Compound	Space group	Case	Theory	Result
ZnSnO3	R3c	-	DFT-PBE	volume per atom 11.8 Å^3/atom
MoS2Se2W	P-6m2	+1% biaxial strain parallel to (0001)	r2SCAN+D3(BJ)-ATM	elastic strain energy 3.141 meV atom⁻¹; direction-averaged in-plane stress σ_ip (positive for tension) 2.551 GPa